Computed values

C<sub>P</sub> in zinc-blende boron phosphide (space group F-43m) (growth conditions chosen to minimise the dopant's formation energy, chemical potentials of 0 eV (C) and -0.7 eV (P) referenced to the elements) was studied in r2SCAN with HSE06 band edges (remark: not checked against measurements), where its formation energy with Fermi level at valence band top (charge -1) equals 2.46 eV and its formation energy with Fermi level in mid gap equals 1.48 eV.

wurtzite Al<sub>0.67</sub>Sc<sub>0.33</sub>N with 16.7% Ga on the cation sublattice ((0001) epitaxial film, biaxial strain of 0%, alloy modelled by one Al<sub>24</sub>Sc<sub>16</sub>Ga<sub>8</sub>N<sub>48</sub> SQS, spatially uniform P reversal passing through hexagonal BN-like layers) was studied in DFT (LDA) (remark: the same calculation in r2SCAN+rVV10 missed its lab check; real films switch at far lower fields), where its intrinsic coercive field from the path's steepest slope (forward) equals 21.1 MV/cm and its intrinsic coercive field from the path's steepest slope (backward) equals 21.1 MV/cm.

EtCOOH adsorbed on bare monoclinic WO3(001) (coverage 0.92 per nm², intact) was studied in RPBE-D3//r2SCAN+rVV10, where its adsorption energy (negative if bound) equals -0.94 eV.

Within r2SCAN+rVV10//rev-vdW-DF2, the reaction AlH(CH3)Br* → AlHBr* + CH3* on Al-terminated γ-TiAl(110) (remark: the same calculation in rev-vdW-DF2 missed its lab check; the slab's lower magnetic state isn't used; the top lies below the separated reactants or products) is found to have an activation barrier from the adsorbed reactant of 0.41 eV and an energy of the transition state relative to the gas-phase reactant of -1.63 eV.